Formula, Space group, System, Method, Remark, Result
HfSi4WZr2, Pmm2, -, optB88-vdW, -, N(E) within ~0.2 eV of EF 0.503 states/eV per atom
AlAu6, R-3, -, PBEsol+SOC, -, N(E) within ~0.2 eV of EF 0.297 states/eV per atom
BrClCuO2Sr2, I4mm, -, GAM, -, N(E) within ~0.2 eV of EF 0.138 states/eV per atom
CaPdSi3, Cmmm, on the lattice of CaNiSi3, optB86b-vdW, -, N(E) within ~0.2 eV of EF 0.330 states/eV per atom
Fe4Mn, C2/m, "(001) in-plane biaxial strain of +3.6%, no out-of-plane cell relaxation", r2SCAN meta-GGA, -, N(E) within ~0.2 eV of EF 0.754 states/eV per atom; spin polarization near the Fermi level -57.03 %; max. atomic spin moment ms 3.347 μB
Nb8Tl, I4/mmm, -, rMS-RPBEl, -, N(E) within ~0.2 eV of EF 1.036 states/eV per atom
Ir2Mg2ScTiZn2, P-4m2, -, r²SCAN+SOC, -, N(E) within ~0.2 eV of EF 0.598 states/eV per atom
Ni3AgCu2Sn2, R3m, -, DFT-LDA, -, N(E) within ~0.2 eV of EF 0.471 states/eV per atom
HfPtSnTe6, P3m1, -, vdW-DF-cx, -, N(E) within ~0.2 eV of EF 0.335 states/eV per atom
C2Mo2N3Ti3, R3m, 12 GPa, DFT-LDA, -, N(E) within ~0.2 eV of EF 0.417 states/eV per atom
AlMo2Rh, P4/mmm, -, HSE06 hybrid DFT, -, N(E) within ~0.2 eV of EF 0.310 states/eV per atom; average Fermi velocity 3.461 10⁵ m/s; isotropic shear modulus μ (Hill approximation) 114.5 GPa; E_VRH 296.5 GPa; c11 517.8 GPa; c12 49.61 GPa
VCo5Al2, R-3m, -, HISS, "doubtful: the run may have ended in a false, metastable or unconverged electronic or spin state", N(E) within ~0.2 eV of EF 0.329 states/eV per atom; spin polarization near the Fermi level -26.66 %; max. atomic spin moment ms 1.758 μB
Pd3Rh2, R-3m, "under uniaxial strain of +1.6% in the [1-100] direction, other dimensions fixed", r2SCAN meta-GGA, -, N(E) within ~0.2 eV of EF 1.679 states/eV per atom; E_strain 3.575 meV/atom; uniaxial tensile stress (negative in compression) 5.082 GPa
S2Se2VZr, P-3m1, 2 GPa, revTPSS, "doubtful: the average over energy may be far from the value at the Fermi level itself, and can even change the other way", N(E) within ~0.2 eV of EF 0.335 states/eV per atom; spin polarization near the Fermi level 56.33 %
Ge3Hf4SiTi2, Amm2, -2.4% uniaxial deformation along [100], SOGGA, -, N(E) within ~0.2 eV of EF 0.814 states/eV per atom; E_strain 4.926 meV/atom; uniaxial tensile stress (negative in compression) -3.805 GPa
Bi2O3Sb2, R-3m, -, rev-vdW-DF2, -, N(E) within ~0.2 eV of EF 0.163 states/eV per atom
Ti5Fe4Au, P4/mmm, -, optB86b-vdW, -, N(E) within ~0.2 eV of EF 0.515 states/eV per atom
GaTiZnZr, I-4m2, -, rSCAN, -, N(E) within ~0.2 eV of EF 0.761 states/eV per atom; average Fermi velocity 3.259 10⁵ m/s
LiO3, Imm2, "+1.2% shear, axes [010] and [100]", MS0, -, N(E) within ~0.2 eV of EF 0.199 states/eV per atom; average Fermi velocity 3.372 10⁵ m/s; E_strain 0.142 meV/atom; shear stress component 0.351 GPa
As2Bi3Ga5, I-4m2, -, rSCAN, -, N(E) within ~0.2 eV of EF 0.045 states/eV per atom
ordered Ta0.5Nb0.5Pd3, P-6m2, under biaxial strain of -2% in the (11-20) plane, HSEsol+SOC, -, N(E) within ~0.2 eV of EF 0.388 states/eV per atom
AuCu2Pd3Pt2, C2/m, -, N12, -, N(E) within ~0.2 eV of EF 0.811 states/eV per atom
Fe2MnNi4, Imm2, -, HSE06 hybrid DFT, -, N(E) within ~0.2 eV of EF 0.307 states/eV per atom; spin polarization near the Fermi level -36.75 %; max. atomic spin moment ms 3.703 μB
MnNiP2Y, I-4m2, -, N12-SX, -, N(E) within ~0.2 eV of EF 0.227 states/eV per atom
Ba2In2OP2, I4/mmm, -, SCAN, -, N(E) within ~0.2 eV of EF 0.486 states/eV per atom
TiIr3SiGe, P-6m2, on the lattice of TiNi3SiGe, DFT (PBEsol), -, N(E) within ~0.2 eV of EF 0.799 states/eV per atom
Hf3Ge2, P4/mbm, "-3.6% biaxial strain in the (001) plane, other dimensions held", DFT (PBEsol), -, N(E) within ~0.2 eV of EF 0.658 states/eV per atom; E_strain 56.98 meV/atom; direction-averaged in-plane stress σip (positive for tension) -14.87 GPa
O6Sr2TaZr, Fm-3m, -, vdW-DF3-opt2, -, N(E) within ~0.2 eV of EF 0.193 states/eV per atom
Cu4Mo, I4/m, -, DFT-LDA, -, N(E) within ~0.2 eV of EF 0.874 states/eV per atom
MAX-phase CGaMo2, -, +0.75% uniaxial deformation along [11-20], DFT (PBEsol), -, N(E) within ~0.2 eV of EF 0.568 states/eV per atom; E_strain 0.392 meV/atom; uniaxial tensile stress (negative in compression) 1.507 GPa
C3La2Mo2, C2/m, -, optB88-vdW, "doubtful: the average over energy may be far from the value at the Fermi level itself, and can even change the other way", N(E) within ~0.2 eV of EF 0.428 states/eV per atom
HfPTi, P-62m, "under uniaxial strain of +1% in the [11-20] direction, other dimensions fixed", DFT (PBEsol), -, N(E) within ~0.2 eV of EF 0.894 states/eV per atom; E_strain 1.268 meV/atom; uniaxial tensile stress (negative in compression) 2.915 GPa